Calculated properties

According to DFT (LDA), YAl5N6 in P3m1 (+4.5% biaxial strain in the (11-20) plane, other dimensions held) has a theoretical lowest direct band-gap energy E$_{dir}$ of 2.465 eV.
According to r²SCAN+rVV10, CrTiHf$_{2}$N$_{4}$ in P2/m (+3% (100) biaxial strain, out-of-plane dimension fixed) has an electronic density of states near the Fermi level (within about 0.2 eV) of 0.499 states/eV per atom, a spin polarization near E$_{F}$ of 21.29 % and a largest local spin magnetic moment μ$_{spin}$ of 2.661 Bohr magnetons.
According to DFT-PBEsol, phenacite-type germanium nitride (ε$_{biax}$ = -0.5% in the (0001) plane) has a volume of 12 A^3/atom.
According to DFT-PBE, Al$_{8}$Mn$_{4}$Y in I4/mmm has a lattice parameter along the a axis of 8.833 Å and a c-axis length of 5.031 Å. Experimentally, Al8Mn4Y (I4/mmm) has a = 8.86, c = 5.09 Å (CeMn4Al8 type).